{"compound": "3C-SiC", "space_group": "F-43m", "system": "B on Si's site next to N on C's site, 3C polytype, charge 0, C3v symmetry, atom: the defect's B, with 3 C as neighbours", "method": "r²SCAN", "on-site force constant (stiffest axis, with all other atoms held) [eV/Å²]": 21.6, "on-site force constant (middle axis, with all other atoms held) [eV/Å²]": 21.5, "on-site force constant (softest axis, with all other atoms held) [eV/Å²]": 10.4}
{"compound": "ordered Hf₀.₅Zr₀.₅O₂", "space_group": "Pc", "system": "C replacing O neighboring Si replacing Hf, polar orthorhombic phase, Hf and Zr in alternate (001) planes, charge -2, at a 4-fold site of O, C1 symmetry, atom: the defect's Si, with 3 O and 1 C as neighbours", "method": "r²SCAN", "remark": "the structure may be metastable in r2SCAN", "on-site force constant (stiffest axis, with all other atoms held) [eV/Å²]": 35.9, "on-site force constant (middle axis, with all other atoms held) [eV/Å²]": 30.8, "on-site force constant (softest axis, with all other atoms held) [eV/Å²]": 25.2}
{"compound": "wurtzite AlN", "system": "Be replacing Al neighboring C replacing N, charge +4, C1 symmetry, atom: the defect's C, with 2 N, 1 Be and 1 Al as neighbours", "method": "r²SCAN", "on-site force constant (stiffest axis, with all other atoms held) [eV/Å²]": 40.9, "on-site force constant (middle axis, with all other atoms held) [eV/Å²]": 32.2, "on-site force constant (softest axis, with all other atoms held) [eV/Å²]": 12.5}
{"compound": "ZrSiO4", "space_group": "I41/amd", "system": "F on O's site next to interstitial H, charge 0, C1 symmetry, atom: the defect's H, with 1 Si as neighbours", "method": "r²SCAN", "on-site force constant (stiffest axis, with all other atoms held) [eV/Å²]": 19.8, "on-site force constant (middle axis, with all other atoms held) [eV/Å²]": 6.70, "on-site force constant (softest axis, with all other atoms held) [eV/Å²]": 2.02, "harmonic zero-point energy with H less that with D [meV]": 78}
{"compound": "rutile GeO2", "space_group": "P42/mnm", "system": "Si on Ge's site next to a vacancy of O, charge +2, C2v symmetry, atom: the defect's Si, with 5 O as neighbours", "method": "r²SCAN", "on-site force constant (stiffest axis, with all other atoms held) [eV/Å²]": 36.8, "on-site force constant (middle axis, with all other atoms held) [eV/Å²]": 34.6, "on-site force constant (softest axis, with all other atoms held) [eV/Å²]": 25.1}
{"compound": "zinc-blende Si₀.₅Ge₀.₅", "system": "O at an interstitial site neighboring O at an interstitial site, an ordered alloy, charge 0, Cs symmetry, atom: one of the defect's two O, with 1 Si and 1 Ge as neighbours", "method": "r²SCAN", "on-site force constant (stiffest axis, with all other atoms held) [eV/Å²]": 44.4, "on-site force constant (middle axis, with all other atoms held) [eV/Å²]": 10.5, "on-site force constant (softest axis, with all other atoms held) [eV/Å²]": 2.03}
{"compound": "cubic diamond (C)", "system": "substitutional O neighboring substitutional Sn, charge +1, Cs symmetry, atom: the defect's O, with 2 C and 1 Sn as neighbours", "method": "r²SCAN", "on-site force constant (stiffest axis, with all other atoms held) [eV/Å²]": 48.8, "on-site force constant (middle axis, with all other atoms held) [eV/Å²]": 30.5, "on-site force constant (softest axis, with all other atoms held) [eV/Å²]": 20.0}
{"compound": "bixbyite In2O3", "space_group": "Ia-3", "system": "Cl on O's site, charge +1, C1 symmetry, atom: the defect's Cl, with 4 In and 4 O as neighbours", "method": "r²SCAN", "on-site force constant (stiffest axis, with all other atoms held) [eV/Å²]": 18.3, "on-site force constant (middle axis, with all other atoms held) [eV/Å²]": 7.00, "on-site force constant (softest axis, with all other atoms held) [eV/Å²]": 6.06}
{"compound": "corundum (Al₂O₃)", "system": "Si replacing Al neighboring Si replacing Al, charge -2, C3 symmetry, atom: the defect's Si, with 3 O and 1 Si as neighbours", "method": "r²SCAN", "on-site force constant (stiffest axis, with all other atoms held) [eV/Å²]": 47.6, "on-site force constant (middle axis, with all other atoms held) [eV/Å²]": 47.5, "on-site force constant (softest axis, with all other atoms held) [eV/Å²]": 34.4}